Calculated properties

ordered Ba0.25Sr0.75PtTe in C2/m
functional: DFT (PBEsol)
remark: doubtful: it includes the strain energy of another functional's geometry
formation energy from the elements: -1.03 eV/atom

C5H3BrN2O2 in P1, P = 4 GPa
functional: rVV10
remark: doubtful
harmonic average of the effective mass of holes over crystal directions: 1.571 m_e